Simulation summary

4H-carborundum, silicon–nitrogen complex (Si_C–N_C), polytype 4H, total charge Q = -1, local symmetry Cs by r²SCAN (remark: the structure may be metastable in r2SCAN; may depend on the cell's size and k-points) → mean distance from N to 2 Si neighbours (for the defect's N) 1.781 Å, net spin moment 0 μB